At the hybrid DFT (HSE06) level, Mo substituting for Nb in Li2TaNbO6 (P4mm) (1 in 4) (remark: doubtful) shows a calculated max. energy gap near E$_{F}$ of 1.751 eV.
At the DFT-PBEsol level, substitutional magnesium on the indium site (Mg$_{In}$) (next to 4 In and 8 Zr) in In$_{3}$Zr$_{5}$ (Cmmm) (8.33% Mg-doped) shows a density of states N(E) averaged over approximately E$_{F}$ ± 0.4 eV of 0.918 states/eV per atom.
At the hybrid DFT (HSE06) level, the (010) face of AgIn$_{2}$SbTe$_{2}$ (Cmc2$_{1}$) (11.8 Å slab) shows a calculated band gap E$_{g}$ of 1.3 eV.
According to DFT (r2SCAN), substitutional ruthenium on the bismuth site (Ru$_{Bi}$) in BiLa$_{2}$O$_{2}$ (I4/mmm) (1-in-5 replacement) has a lattice parameter along the a axis of 4.078 angstrom, a unit-cell edge length c of 14.23 angstrom, a mean distance between the dopant and its 20 nearest neighbours of 3.855 angstrom and a volumetric strain based on volume per atom of 0.035 %.
According to DFT (r2SCAN), a (100)-cut slab of dicobalt germanide (ca. 7 Å thick, outermost cobalt exchanged for nickel) has a net magnetic moment μ of 0.7 μB per atom.
According to PBEsol+D3(BJ), the (11-20) face of Al$_{2}$As$_{3}$Ga (P3m1) (8.0 Å slab) has a valence band maximum below the vacuum level of 5.3 eV.
At the HISS+SOC level, the (100) surface of Cs2TiClBr5 (I4mm) (3.7 Å film) shows a valence band maximum below the vacuum level of 7.4 eV.
At the PBEsol+DMFT level, Cr2C (I4/mcm) shows a maximum long-time d-shell magnetic moment in the paramagnetic phase of 0.223 μ_B, an instantaneous d-shell moment (maximum over sites) of 1.889 μ_B and a mass enhancement m*/m of 1.250.
At the DFT (r2SCAN) level, a neutral N vacancy (site 4 of 5) in InGaN2 (Amm2) (32-atom cell) shows an average outward displacement of the defect's nearest neighbors of 0.003 angstrom and a maximum host-atom displacement Δr$_{max}$ of 0.286 angstrom.
According to DFT-PBEsol, Zn substituting for Si in NaAlSi (P4/nmm) (1 in 8) has a density of states N(E) averaged over approximately E$_{F}$ ± 0.4 eV of 0.238 states/eV per atom.
According to HISS, the (001) face of ReO3-type calcium hexafluorozirconate (12.8 Å slab) has a valence band maximum below the vacuum level of 11.9 eV.
According to DFT (r2SCAN), an atomically thin sheet of tin sesquisulfide has a valence band maximum below the vacuum level of 5.9 eV.
At the DFT (r2SCAN) level, the (100) face of IrPZr (Pnma) (6.5 Å slab) shows a WF of 4.5 eV.
At the HISS level, a neutral Pd vacancy (next to 2 Au, 1 Ca and 6 Pd) in CaPd3Au (Imma) (30-atom cell) shows a density of states N(E) averaged over approximately E$_{F}$ ± 0.4 eV of 0.297 states/eV per atom.
According to DFT (r2SCAN), CoSiTi (P-62m) has a density of states N(E) averaged over approximately E$_{F}$ ± 0.4 eV of 0.624 states/eV per atom.
At the HISS level, the (010) surface of TmSeO3Cl (Pnma) (6.9 Å film) shows a conduction band minimum below the vacuum level of 3.4 eV.
According to DFT-PBEsol, the (100) face of Ba$_{2}$Cu$_{2}$O$_{3}$ (C2/m) (6.5 Å slab) has a valence band maximum below the vacuum level of 3.4 eV.
At the DFT-PBEsol level, a neutral antimony-on-gallium antisite defect (Sb$_{Ga}$) (next to 2 As and 2 Sb) in AsGa$_{4}$Sb$_{3}$ (P-4m2) (vs. pure elements, 32 atoms/cell) shows a formation energy E$_{f}$ of 1.6 eV.
At the hybrid DFT (HSE06) level, a neutral F vacancy (6-fold site) in Rb4TlF5 (I4) (40-atom cell) shows an average outward displacement of the defect's nearest neighbors of 0.069 angstrom and a maximum host-atom displacement Δr$_{max}$ of 0.358 angstrom.
At the hybrid DFT (HSE06) level, Mg2Cd4Se3S2Te (Cm) shows an atomic volume of 28 Å³/atom.
At the DFT (r2SCAN) level, the (11-20) surface of VW2CN2 (P-6m2) (8.5 Å film) shows a WF of 4.7 eV.
According to hybrid DFT (HSE06), the (11-20) face of AlAsCaO (P6$_{3}$mc) (3.9 Å slab) has a conduction band minimum below the vacuum level of 2.3 eV.
At the PET-OMat-S (machine-learned potential) level, the (010) face of Ag$_{5}$Se$_{6}$Sn (C2/m) (5.8 Å slab) shows a surface energy γ of 0.4 J/m².
According to TASK, the (0001) face of AlCo$_{2}$Fe$_{2}$ (R-3m) (8.3 Å slab) has a density of states N(E) averaged over approximately E$_{F}$ ± 0.2 eV of 0.620 states/eV per atom, a spin polarisation in the vicinity of the Fermi level of -53.96 % and a maximum atom-resolved spin moment of 3.145 μ_B.
At the HISS level, the (110) face of MoNb$_{5}$ (P4/mmm) (9.2 Å slab) shows a density of states N(E) averaged over approximately E$_{F}$ ± 0.2 eV of 0.759 states/eV per atom.
According to DFT (r2SCAN), substitutional silicon on the arsenic site (Si$_{As}$) in AsMgNi$_{2}$O$_{6}$ (R3) (1-in-4 replacement) has a substitutional energy of -3.9 eV.
According to WC, the (111) face of Rh$_{3}$Sn (Pm-3m) (11.3 Å slab) has a density of states N(E) averaged over approximately E$_{F}$ ± 0.2 eV of 1.142 states/eV per atom.
According to DFT-PBEsol, substitutional nickel on the iron site (Ni$_{Fe}$) in Fe$_{2}$GaO$_{9}$Sr$_{3}$ (P-3m1) (1-in-6 replacement) has a density of states N(E) averaged over approximately E$_{F}$ ± 0.4 eV of 0.238 states/eV per atom, a spin polarisation in the vicinity of the Fermi level of -12.99 %, a total spin moment m$_{s}$ of the cell of 16.96 μ_B and a maximum atom-resolved spin moment of 2.426 μ_B.
At the DFT-PBEsol level, AgAuGa$_{4}$La$_{2}$ (Amm2) shows a compression modulus of 85 GPa.
At the DFT-PBEsol level, the (010) face of I$_{5}$K$_{3}$Na$_{2}$ (Immm) (3.4 Å slab) shows a calculated band gap E$_{g}$ of 3.9 eV.
At the HISS level, CuPt$_{2}$Sc$_{4}$Zn (R-3m) shows a calculated band gap E$_{g}$ of 0.0 eV.
At the HSE06+D3 level, a sheet of ScBiSb2Se6 (Cm) (1 layer) (remark: doubtful) shows a valence band maximum below the vacuum level of 5.7 eV.